{"formula": "vacant O site at the 180° domain wall lying in the (110) plane of the polar o-phase (Pca2₁) of Hf0.5Zr0.5O2", "case": "with the tetragonal pattern reversed and the polar layers in register, cations ordered in planes that alternate along c, charge +2, defect at (0.25, 0.75, 0.25) of the non-polar parent's cell, 3-fold O site, one defect per 74 Å² of wall, wall moving with oxygen crossing the cation plane", "xc": "r2SCAN+rVV10", "remark": "not checked against measurements; depends on the cell's width", "total barrier to moving the same area of domain wall with no defect present [eV]": 0.245}
{"formula": "Y on the Hf sublattice at the 180° domain boundary on (010) in polar orthorhombic Hf0.5Zr0.5O2 (Pca2_1, No. 29)", "case": "Pbca-like DW, reversed tetragonal mode, in-register polar layers, c-layered cations, q = -1, defect at nonpolar parent position (0, 0, 0), ADW = 53 Å² per defect, DW motion via the through-cation-plane O path", "xc": "LDA on r2SCAN+rVV10 geometries", "remark": "not checked against measurements", "total barrier to moving the same area of domain wall with no defect present [eV]": 0.766}
{"formula": "tetragonal BaTiO3, 180° DW, (100) wall plane, V_O at the wall", "case": "a and b fixed to the SrTiO3 lattice, q = +2, defect site (0.5, 0.5, 0) in the paraelectric reference cell, 65 Å² of wall per defect, wall kept planar as it moves", "xc": "r2SCAN on r2SCAN+rVV10 geometries", "remark": "not checked against measurements", "total barrier to moving the same area of domain wall with no defect present [eV]": 0.312}
{"formula": "polar orthorhombic Pca2₁ Hf0.5Zr0.5O2 with a proton bound to O at the 180° domain wall on (100)", "case": "for a defect in the +1 charge state on the 3-fold oxygen site at (0.25, 0.75, 0.25) of the nonpolar parent cell, one per 51 Å² of wall, cation layers alternating along c, tetragonal distortion unreversed, polar layers in registry, wall advancing without O leaving its cation tetrahedron", "xc": "HSE06 on r2SCAN+rVV10 geometries", "remark": "not checked against measurements; depends on the cell's width", "total barrier to moving the same area of domain wall with no defect present [eV]": 0.297}